[DFT (PBEsol)] titanium nitride fluoride (TiNF) in F4̄3m, no. 216, cell parameters taken from HfNF: avg. NN distance r_NN = 2.209 Å, avg. NN distance at the Ti site (8 neighbors) = 2.209 Å
[DFT (PBE)] barium bismuth tantalum oxide (Ba₂BiTaO₆) in P4/mmm, no. 123, cell parameters taken from Sr₂BiTaO₆: avg. NN distance r_NN = 2.248 Å, avg. NN distance at the Ba site (12 neighbors) = 3.027 Å
[DFT (PBE)] indium gallium aluminum arsenide (In₄GaAl₂As₇) in R3m, no. 160, cell parameters taken from In₄GaAl₂P₇: avg. NN distance r_NN = 2.465 Å, avg. NN distance at the As site (4 neighbors) = 2.499 Å
[DFT (PBEsol)] potassium copper hydride (KCuH₃) in I4/mcm, no. 140, [110] axis strained uniaxially by -1.2% (remark: doubtful: the cells may differ in a second way, such as a distortion that only some of them made, so their differences needn't come from the stated change): avg. NN distance r_NN = 1.820 Å
[DFT (PBE)] elpasolite Cs₂F₆InK, strained +4.5% in shear between [110] and [001]: avg. NN distance r_NN = 2.395 Å, minimum first-shell distance around Cs = 3.269 Å, longest center-to-vertex distance in the Cs coordination polyhedron = 3.439 Å
[DFT (PBE)] Co₂PdPtCu₄ intermetallic in P4mm, no. 99, +1.5% (001) biaxial strain, out-of-plane dimension fixed: avg. NN distance r_NN = 2.577 Å, minimum first-shell distance around Pt = 2.618 Å, longest center-to-vertex distance in the Pt coordination polyhedron = 2.723 Å
[DFT (PBE)] BLi₆Si₂ in P6̄2m, no. 189, cell parameters taken from Ti₆BSi₂: avg. NN distance r_NN = 2.502 Å, mean radius of the first coordination shell around the lithium site = 2.722 Å
[DFT (PBE)] titanium niobium tantalum carbide (Ti₂NbTa₂C₅) in R3m, no. 160, +1% (101̄0) biaxial strain, out-of-plane dimension fixed: avg. NN distance r_NN = 2.214 Å, minimum first-shell distance around Ti = 2.188 Å, longest center-to-vertex distance in the Ti coordination polyhedron = 2.233 Å
[DFT (PBEsol)] rock-salt silver chloride, cell parameters taken from AgBr: avg. NN distance r_NN = 2.841 Å, avg. NN distance at the Cl site (6 neighbors) = 2.841 Å
[DFT (PBEsol)] TiMo2NbO8 in Immm, on the lattice of TiV2NbO8: avg. NN distance r_NN = 1.928 Å, avg. NN distance at the Mo site (6 neighbors) = 1.987 Å
[PBE+D3(BJ)] ordered W₀.₂₅Mo₀.₇₅S₂ in Imm2, no. 44, strained +1.8% in shear between [100] and [001]: avg. NN distance r_NN = 2.394 Å, minimum first-shell distance around Mo = 2.392 Å, longest center-to-vertex distance in the Mo coordination polyhedron = 2.408 Å
[DFT (PBEsol)] cobalt nickel germanide (Co₃Ni₄Ge₄) in P3m1, no. 156, +1% (112̄0) biaxial strain, out-of-plane dimension fixed: avg. NN distance r_NN = 2.352 Å, minimum first-shell distance around Co = 2.272 Å, longest center-to-vertex distance in the Co coordination polyhedron = 2.620 Å
[r2SCAN meta-GGA] tantalum niobium carbide (TaNb₂C₃) in Immm, no. 71, strained +3% in shear between [010] and [100]: avg. NN distance r_NN = 2.230 Å, minimum first-shell distance around Nb = 2.238 Å, longest center-to-vertex distance in the Nb coordination polyhedron = 2.250 Å
[DFT (PBE)] ordered Mg₀.₅Zn₀.₅O in Pmn2₁, no. 31, uniaxial [010] strain of +3%, laterally clamped: avg. NN distance r_NN = 1.988 Å, minimum first-shell distance around O = 1.987 Å, longest center-to-vertex distance in the O coordination polyhedron = 2.070 Å
[DFT (PBEsol)] C₃MoN₃Ta₅ in P3m1, no. 156, uniaxial [112̄0] strain of +2%, laterally clamped: avg. NN distance r_NN = 2.185 Å, minimum first-shell distance around Ta = 2.176 Å, longest center-to-vertex distance in the Ta coordination polyhedron = 2.258 Å
[PBE+D3(BJ)] SnCl4 in P2/c (remark: doubtful): avg. NN distance r_NN = 2.412 Å
[DFT (PBEsol)] CsSn in Cmcm, on the lattice of CsGe: avg. NN distance r_NN = 3.201 Å, avg. NN distance at the Sn site (2 neighbors) = 2.767 Å
[DFT (PBEsol)] titanium borate (TiBO₃) in R3̄c, no. 167, cell parameters taken from LuBO₃: avg. NN distance r_NN = 1.574 Å, avg. NN distance at the Ti site (6 neighbors) = 2.213 Å
[PBE+D3(BJ)] silver gold bromide (AgAuBr₂) in P3m1, no. 156, cell parameters taken from AgAuI₂: avg. NN distance r_NN = 2.718 Å, avg. NN distance at the Br site (4 neighbors) = 2.812 Å
[DFT (PBEsol)] zinc indium aluminum oxide (Zn₃InAlO₆) in R3m, no. 160, uniaxial [11̄00] strain of -3.6%, laterally clamped: avg. NN distance r_NN = 1.931 Å, minimum first-shell distance around O = 1.838 Å, longest center-to-vertex distance in the O coordination polyhedron = 2.164 Å
[DFT (PBEsol)] scandium aluminate (ScAlO₃) in R32, no. 155, cell parameters taken from GaAlO₃: avg. NN distance r_NN = 1.892 Å, avg. NN distance at the Sc site (6 neighbors) = 2.043 Å
[r²SCAN+D3(BJ)] tantalum titanium molybdenum sulfide (Ta₂TiMoS₈) in Pmm2, no. 25, +1% (010) biaxial strain, out-of-plane dimension fixed: avg. NN distance r_NN = 2.443 Å, minimum first-shell distance around Ta = 2.457 Å, longest center-to-vertex distance in the Ta coordination polyhedron = 2.486 Å
[DFT (PBEsol)] ordered Hf₀.₅Zr₀.₅O₂ in Pc, no. 7, -2.4% (001) biaxial strain, out-of-plane dimension fixed: avg. NN distance r_NN = 2.037 Å, minimum first-shell distance around Zr = 2.007 Å, longest center-to-vertex distance in the Zr coordination polyhedron = 2.195 Å
[DFT-LDA] As₅Ga₅InSb in P3m1, no. 156, cell parameters taken from InGa₅P₅Sb: avg. NN distance r_NN = 2.388 Å, avg. NN distance at the As site (4 neighbors) = 2.405 Å